Computed values

orthorhombic CoAg₃Al₄ (C222, No. 21)
functional: LDA
reflectance at 589 nm: 67.94 %
refractive index at 589 nm: 2.865
extinction coefficient at 589 nm: 4.561
refractive index at 193 nm: 0.921
extinction coefficient at 193 nm: 1.816

tetragonal ordered Mg₀.₁₂₅Zn₀.₈₇₅O (I4̄m2, No. 119), gallium dopant on a zinc site (Ga_Zn) (site 2 of 2), substitution level 1/14
functional: r²SCAN
reflectance at 589 nm: 3.758 %
refractive index at 589 nm: 1.480
extinction coefficient at 589 nm: 0.031
refractive index at 193 nm: 1.944
extinction coefficient at 193 nm: 0.425

CuAl2-type In₂Cu
functional: PBEsol
reflectance at 589 nm: 82.81 %
refractive index at 589 nm: 1.808
extinction coefficient at 589 nm: 5.847
refractive index at 193 nm: 0.410
extinction coefficient at 193 nm: 1.945

orthorhombic CuIn₂SbSe₂ (F222, No. 22)
functional: r²SCAN
reflectance at 589 nm: 28.43 %
refractive index at 589 nm: 3.149
extinction coefficient at 589 nm: 0.622
refractive index at 193 nm: 1.472
extinction coefficient at 193 nm: 1.940